Simulation summary

With PW91, we obtain for TiVZn6 in #123 (+1.5% uniaxial strain along [110], other dimensions held) a density of states N(E) averaged over approximately EF ± 0.2 eV of 0.673 states/eV per atom. With LDA, we obtain for CsCl-type VMn a density of states N(E) averaged over approximately EF ± 0.2 eV of 0.355 states/eV per atom and a Fermi-surface average of vF of 5.345 10⁵ m/s.